Crystal; Symmetry; Case; Functional; Remark; Result
SiP₂O₇; P6₃/m, #176; point defect F_O, site 12i at 0.06 0.33 0.09; HSE06; -; "trap level Et − Ev (-/+) 4.46 eV; trap depth Ec − Et (-/+) 3.72 eV"
layered perovskite La₂Ti₂O₇; P2₁, #4; point defect V_O, site 2a at 0.4 0.76 0.06; r2SCAN with HSE06 band edges; further charges may be stable; "number of unpaired electrons per defect of charge +2 0.00; number of unpaired electrons per defect of charge +1 1; number of unpaired electrons per defect of charge 0 0.00"
ilmenite NiTiO₃; R-3, #148; V_O migration, ion charge: -2, path: the easiest that leads in all three directions; r2SCAN+U on a learned potential's paths; -; 3D migration barrier 1.30 eV
BaIn₂P₂(10-11) surface; P6₃/mmc, #194; terminated by a half layer of BaIn₂ over In, from the bulk band edges; HSE06; -; EA 1.7 eV